DFT results

| Compound | Symmetry | Case | Method | Result |
|---|---|---|---|---|
| Sn3CSi2 | Imm2, #44 | - | r2SCAN+rVV10 | density of states within about 0.2 eV of the Fermi energy 0.242 states/eV per atom |
| VZrGe | I4/mmm, #139 | - | r²SCAN | density of states within about 0.2 eV of the Fermi energy 0.505 states/eV per atom |
| GaMo2 | I4/mmm, #139 | - | LDA | density of states within about 0.2 eV of the Fermi energy 0.827 states/eV per atom; Fermi-surface average of vF 3.371 10⁵ m/s |
| AuAg3 | Pmm2 | - | HSE | density of states within about 0.2 eV of the Fermi energy 0.215 states/eV per atom; Fermi-surface average of vF 12.86 10⁵ m/s |
| AlAgCo2 | P3m1, #156 | uniaxial [1-100] strain of +1% | r2SCAN+rVV10 | density of states within about 0.2 eV of the Fermi energy 0.435 states/eV per atom; Fermi-surface average of vF 4.267 10⁵ m/s; spin polarization near EF -35.61 %; maximum spin magnetic moment on a single atom 2.088 μB |
| CuBa2 | I4/mmm, #139 | - | HISS | density of states within about 0.2 eV of the Fermi energy 0.870 states/eV per atom; Fermi-surface average of vF 4.317 10⁵ m/s |
| Zr2VAl3 | R-3m | - | HSE | density of states within about 0.2 eV of the Fermi energy 0.415 states/eV per atom; spin polarization near EF 12.65 %; maximum spin magnetic moment on a single atom 2.015 μB |
| TiMo2TaSi4 | Pmm2 | +3% uniaxial strain along [010], other dimensions held | MS1 | density of states within about 0.2 eV of the Fermi energy 0.436 states/eV per atom; ΔE vs. the undeformed cell 14.11 meV atom⁻¹; uniaxial stress (tension positive) 10.24 GPa |
| AgPdC2 | P63/mmc, #194 | - | HSE | density of states within about 0.2 eV of the Fermi energy 0.338 states/eV per atom; shear modulus (VRH average) 40.02 GPa; aggregate Young's modulus Y (VRH) 110.9 GPa; stiffness matrix element C11 190.1 GPa; stiffness matrix element C12 135.1 GPa; stiffness matrix element C13 108.1 GPa |
| AlReB4 | P6/mmm, #191 | - | rVV10 | density of states within about 0.2 eV of the Fermi energy 0.336 states/eV per atom |
| Zr2NTe | P63/mmc, #194 | - | r2SCAN+SOC | density of states within about 0.2 eV of the Fermi energy 0.373 states/eV per atom |
| RuY2Si2 | P4/mbm, #127 | - | AM05 | density of states within about 0.2 eV of the Fermi energy 0.572 states/eV per atom |
| Sn4CdTe5 | I4/mmm, #139 | - | optB88-vdW | density of states within about 0.2 eV of the Fermi energy 0.129 states/eV per atom |
| AlYLaCd | F-43m, #216 | - | HSE | density of states within about 0.2 eV of the Fermi energy 0.546 states/eV per atom; Fermi-surface average of vF 4.308 10⁵ m/s; shear modulus (VRH average) 34.46 GPa; aggregate Young's modulus Y (VRH) 85.93 GPa; stiffness matrix element C11 81.38 GPa; stiffness matrix element C12 44.14 GPa |
| Ni2LaMgGe2 | P-3m1, #164 | - | GAM | density of states within about 0.2 eV of the Fermi energy 0.626 states/eV per atom |
| Sn2GeSi | Pmm2, #25 | (001)-plane biaxial strain: +1.5%, cell clamped out of plane | LDA | density of states within about 0.2 eV of the Fermi energy 0.045 states/eV per atom; ΔE vs. the undeformed cell 5.000 meV atom⁻¹; average in-plane stress (tensile positive) 1.939 GPa |